hydroxylated monoclinic ZrO2 (-111) facet with 4.5 μ-OH groups per nm², C atom (in C6H5S; bonded to H and 2 C; one of 5 alike) of reacted PhSH (split into C6H5S (on Zr) and H (on O)), adsorbate coverage of 0.75 per nm²; HSE06 ΔSCF on r2SCAN+rVV10 geometries (remark: its lab check passed, but had no case like this; other products may be lower); C 1s core-electron binding energy (CEBE) from the adsorbate-free substrate's vacuum level on a scale anchored to one measured line: 288.94 eV
α-cristobalite SiO2(101) with 4.9 Q³ silanols/nm², C atom (in C3H7O2Si; bonded to H and 2 O) of the adsorbed product of the step O-SiMe2(NMe2)* + HCOOH → O-SiMe2(O2CH)* + HNMe2 (earlier: SiMe2(NMe2)2 binds at O-H and loses NMe2 as HNMe2), adsorbate coverage of 0.61 per nm²; HSE06 ΔSCF on r2SCAN+rVV10 geometries (remark: its lab check passed, but had no case like this; the product may have lower forms; less sure, as electrons probably drifted into a level that the hole pulls down); C 1s core-electron binding energy (CEBE) from the adsorbate-free substrate's vacuum level on a scale anchored to one measured line: 295.82 eV
gaseous trimethylamine (NMe3), C atom (bonded to 3 H and N; one of 3 alike), isolated molecule; HSE06 ΔSCF on r2SCAN+rVV10 geometries; C 1s photoelectron peak position on a vacuum-referenced binding-energy scale calibrated with one experimental line: 291.29 eV; C 1s XPS peak shift in binding energy, referenced to C with 4 bonded H neighbours in CH4 vapour: 0.45 eV
bare RuAl(110) surface, C atom (bonded to 2 H, C and S) of intact adsorbed BuSH, adsorbate coverage of 1.00 per nm²; PBEsol ΔSCF on r2SCAN+rVV10 geometries (remark: its lab check passed, but had no case like this; at best metastable, as a reacted form is lower); C 1s binding energy (referenced to the Fermi level, calibrated to one measured line): 285.00 eV
bare Ru(0001), C atom (bonded to H, C and N, and to Ru of the surface; one of 2 alike) of intact adsorbed 1,3-dimethylimidazol-2-ylidene, coverage 0.99 per nm²; PBEsol ΔSCF on r2SCAN+rVV10 geometries (remark: its lab check passed, but had no case like this); C 1s binding energy (referenced to the Fermi level, calibrated to one measured line): 285.38 eV
bare monoclinic HfO2(001), C atom (bonded to H and 2 C; one of 5 alike) of intact adsorbed aniline, coverage 0.95 per nm²; HSE06 ΔSCF on r2SCAN+rVV10 geometries (remark: its lab check passed, but had no case like this; the surface is metastable, as it has a lower form); C 1s core-electron binding energy (CEBE) from the adsorbate-free substrate's vacuum level on a scale anchored to one measured line: 290.39 eV
clean W(110), C atom (in C4F3; bonded to F and C, and to 3 W of the surface) of reacted hexafluorobutadiene (split into 3 × F (on W) and C4F3 (on W)), adsorbate coverage of 0.88 per nm²; r2SCAN ΔSCF on r2SCAN+rVV10 geometries (remark: its lab check passed, but had no case like this; other products may be lower); C 1s binding energy (referenced to the Fermi level, calibrated to one measured line): 285.67 eV
clean Rh(111), C atom (bonded to 3 H and Al, and to Rh of the surface) of intact adsorbed AlMe2(OiPr), adsorbate coverage of 1.01 per nm²; PBEsol ΔSCF on r2SCAN+rVV10 geometries (remark: its lab check passed, but had no case like this; partly dissociated, with a bond stretched by over 18%; at best metastable, as a reacted form is lower); C 1s binding energy (referenced to the Fermi level, calibrated to one measured line): 283.67 eV
clean Mo(110), C atom (bonded to H and 2 C, and to Mo of the surface) of intact adsorbed acetylacetone (enol), adsorbate coverage of 0.89 per nm²; r2SCAN ΔSCF on r2SCAN+rVV10 geometries (remark: its lab check passed, but had no case like this); C 1s binding energy (referenced to the Fermi level, calibrated to one measured line): 284.17 eV
amorphous Al2O3 with 7.2 OH per nm², C atom (in CHF2; bonded to H and 2 F, and to O of the surface) of reacted CF2 (turned into CH2F2O (with H2O from the slab, with no bond to the surface)), coverage 0.90 per nm²; PBEsol ΔSCF on r2SCAN+rVV10 geometries (remark: its lab check passed, but had no case like this; one small patch, and a learned potential made the glass; the surface is metastable, as it has a lower form; other products may be lower); C 1s core-electron binding energy (CEBE) from the adsorbate-free substrate's vacuum level on a scale anchored to one measured line: 297.19 eV
gaseous isopropoxodimethylgallium (GaMe2(OiPr)), C atom (bonded to H, O and 2 C), isolated molecule; r2SCAN ΔSCF on r2SCAN+rVV10 geometries (remark: its lab check passed, but lacked some of these elements); C 1s photoelectron peak position on a vacuum-referenced binding-energy scale calibrated with one experimental line: 291.61 eV; C 1s XPS peak shift in binding energy, referenced to C with 4 bonded H neighbours in CH4 vapour: 0.77 eV; C 1s binding-energy shift excluding final-state relaxation, relative to C coordinated to 4 H in gaseous CH4: 1.74 eV; C 1s core-level shift minus its initial-state part, relative to C bonded to 4 H in gas-phase CH4: -0.97 eV
β-Si3N4(0001) with 6.0 NH2 and 6.0 NH per nm², C atom (bonded to 2 H, C and Zn; one of 2 alike) of intact adsorbed ZnEt2, coverage 0.67 per nm²; r2SCAN ΔSCF on r2SCAN+rVV10 geometries (remark: its lab check passed, but had no case like this); C 1s core-electron binding energy (CEBE) from the adsorbate-free substrate's vacuum level on a scale anchored to one measured line: 287.23 eV